DFT results

[r²SCAN] VZn3Ga3 in R-3m, No. 166: density of states within about 0.2 eV of the Fermi energy = 0.249 states/eV per atom
[PET-OMat-S (machine-learned potential)] HfZnBi in I4/mmm (remark: without LO-TO splitting): ω_max(Γ) = 163 cm^-1
[PBEsol+D3] barium fluorosilicate (BaSiF6) in R-3m, No. 166 (remark: doubtful: it includes the strain energy of another functional's geometry): E_form = -3.80 eV/atom; vs expt.: formation enthalpy = -677.42 kcal/mol
[SCAN] KLi2Sb in R3m: calculated minimum direct energy gap = 0.768 eV
[MACE-MPA-0 (machine-learned potential)] ordered Cd0.5Zn0.5Te in R3m, No. 160: atomic volume = 33.2 A^3/atom
[HSEsol] EuMg2Au in Cmcm (remark: without LO-TO splitting): ω_max(Γ) = 234 cm^-1
[r2SCAN+rVV10] CoNi3F4Br4 in Cm (remark: not the ground state; doubtful): m_e* = 3.26 m_e
[r2SCAN+rVV10] NiAuSn2 in P-3m1, No. 164: density of states within about 0.2 eV of the Fermi energy = 0.417 states/eV per atom, ⟨v_F⟩ = 7.858 10⁵ m/s